harmonic transition-state theory on RPBE//rev-vdW-DF2 run on the reaction SiH2CH3* → CH3* + SiH2* on Si-terminated C49-TiSi2(021) (axes a < c < b) finished: base-10 logarithm of the forward reaction rate constant in s⁻¹ at 200 °C = -2.4, base-10 logarithm of the forward reaction rate constant in s⁻¹ at 300 °C = 0.2, base-10 logarithm of the forward reaction rate constant in s⁻¹ at 400 °C = 2.1, log10 of the backward rate constant in site⁻¹ s⁻¹ at 300 °C and unit coverages = 2.2
DFT (r2SCAN) run on amorphous In-Ga-Zn oxide (In:Ga:Zn = 3:1:1), In atom (bonded to 5 O; to 6 O without the defect; 2.76 Å from the defect) at an O vacancy (charge 0; the missing O was bonded to 3 In and 1 Ga; nearest metals In at 1.7 Å, Ga at 1.7 Å, In at 2.6 Å, In at 2.8 Å and In at 3.5 Å) (remark: such values missed their lab check, which had only other elements; a learned potential made the glass) finished: C_Q(¹¹⁵In) = 305 MHz, asymmetry parameter η of the electric field gradient tensor = 0.31
DFT (r2SCAN) run on 1L-Ga₂S₃ (α-In₂Se₃ type), εxx = εyy = +2%, geometry optimized from a polar structure, bottom metal CN = 4, top metal CN = 6 (remark: not checked against measurements) finished: VBM relative to the vacuum level above = -7.266 eV, vacuum-aligned CBM (top-side vacuum reference) = -5.237 eV
r2SCAN on r2SCAN+rVV10 geometries run on bare Cu(111), reacted ZnMe2 (split into CH3Zn (on Cu) and CH3 (on Cu)), coverage 1.14 per nm² (remark: other products may be lower) finished: work function of the adsorbate-covered surface = 4.60 eV
RPBE-D3//r2SCAN+rVV10 run on NF3 adsorbed on fluorinated monoclinic HfO2(-111), with 18.3 F per nm², coverage 0.76 per nm², intact (remark: not checked against measurements; the surface is metastable, as it has a lower form) finished: adsorption energy, defined as E(adsorbate/surface) − E(surface) − E(free adsorbate) = -0.02 eV
r2SCAN+rVV10 run on Ruddlesden-Popper Ca2HfO4, stress-free, space group Pbca (remark: not checked against measurements) finished: effective number of nearest neighbors around Hf = 6, largest hafnium shift from the ideal position = 0.00 Å, largest oxygen shift from the ideal position = 0.61 Å
r2SCAN+rVV10 run on rutile TiO2 with 2 Y for Ti and 1 O vacancy in 8 formula units, lowest arrangement found, (001) film at 0% biaxial strain, space group Imm2 (remark: not checked against measurements) finished: mean Ti–X distance (X = bonded atom) = 1.905 Å, minimum bond length around Ti = 1.763 Å, effective number of nearest neighbors around Ti = 4.9, largest titanium shift from the ideal position = 0.45 Å, mean Y–X distance (X = bonded atom) = 2.239 Å, minimum bond length around Y = 2.201 Å
optB88-vdW//rev-vdW-DF2 run on SiBr3N(CH3)2 adsorbed on Si-terminated Mo5Si3(110) (remark: the same calculation in rev-vdW-DF2 missed its lab check) finished: energy of adsorption (negative = exothermic) = -0.82 eV, ΔEf (references: CH₄(g), NH₃(g), SiH₄(g), HBr(g), H₂(g)) = -1.89 eV